[SOGGA11] PtNi2Te3Se2S (P1) (remark: doubtful: it includes the strain energy of another functional's geometry): energy of formation = -0.3 eV per atom
[r2SCAN meta-GGA] TaMo6 (0001) surface (No. 166), 12.7 Å thick film: work function = 4.0 eV
[HSE06+D3(BJ)] LiH3NI (No. 4), neutral missing hydrogen atom (site 2 of 3), 48-atom cell, μi = μi(pure element) (remark: doubtful: it includes the strain energy of another functional's geometry): defect formation energy = 2.7 eV
[HSE06 hybrid DFT] BaPt2Zn2 (No. 139), lanthanum substitutional on barium, substitution level 1/5: substitution energy = -0.9 eV
[PET-OMat-S (machine-learned potential)] Zr12Al5InN6 (P-62m): volume = 17 Å³ per atom
[mBEEF] VS2 (No. 64): net moment = 0.3 μB per atom
[HSE06 hybrid DFT] GaTaO4 (No. 30), neutral missing oxygen atom (next to 2 Ga and 1 Ta), 24 atoms/cell: mean outward shift of the defect site's first shell of neighbours = -0.137 Å, largest shift of a host atom = 0.678 Å
[HSE06 hybrid DFT] SrAg2Te2 (P-3m1), (10-11) surface, 7.1 Å film: theoretical smallest direct gap = 2.116 eV
[optB88-vdW] InGaAl2P4 (I-42m), (100) surface, 8.4 Å film (remark: doubtful: it includes the strain energy of another functional's geometry): surface energy = 1.2 J/m²
[r2SCAN meta-GGA] La4HfAs5 (I4): volume = 27 Å³ per atom
[HISS] FeCo3Si4 (R3), neutral Fe vacancy, 32-atom cell: density of states within about 0.4 eV of the Fermi level = 0.104 states/eV per atom, spin polarisation near the Fermi level = 96.12 %, largest spin moment on one atom = 1.155 μB
[DFT (PBEsol)] tetragonal Cu2CdGeSe4, antimony substitutional on germanium, substitution level 1/4: substitution energy = 1.0 eV
[HSE06 hybrid DFT] Fe3Ir (R-3m), (0001) surface, 3.4 Å film: theoretical band gap = 0.0 eV
[PET-OMat-S (machine-learned potential)] MgZn4Se5 (No. 82): lowest optical phonon at the zone centre (negative if imaginary) = 72.39 cm⁻¹
[DFT (PBEsol)] BaSrLi2Bi2Te6 (No. 6): volume = 33 Å³ per atom
[DFT (PBEsol)] YScRhPt (110) surface (No. 99), 9.4 Å thick film: work function = 3.7 eV
[r2SCAN+D3(BJ)] GaBSi4P2 (No. 82): energy of formation = -0.1 eV per atom
[DFT-LDA] Pb2STe (001) surface (No. 12), 14.3 Å thick film: theoretical band gap = 0.5 eV
[rSCAN] ZrAu (P4/mmm), (110) surface, 10.7 Å film: density of states within about 0.2 eV of the Fermi level = 1.173 states/eV per atom
[r2SCAN meta-GGA] Fe5Ga (110) surface (No. 12), 10.4 Å thick film: net moment = 2.2 μB per atom
[HSE06 hybrid DFT] CaGa2O4 (No. 227), neutral hydrogen interstitial defect, 28 atoms/cell (remark: doubtful: the cells may differ in a second way, such as a distortion that only some of them made, so their differences needn't come from the stated change): theoretical widest gap near the Fermi level = 3.655 eV, theoretical gap between filled and empty levels = 0.000 eV
[r2SCAN+rVV10] inverse Heusler Fe2CoSi (110) surface, 7.8 Å thick film: theoretical band gap = 0.0 eV
[r2SCAN+D3(BJ)] InAl4GaTe3Se3 (Cm): volume = 29 Å³ per atom
[r2SCAN+rVV10] Zr2Co6B (No. 225), iron substitutional on cobalt, substitution level 1/24 (remark: doubtful: it includes the strain energy of another functional's geometry): substitution energy = 0.5 eV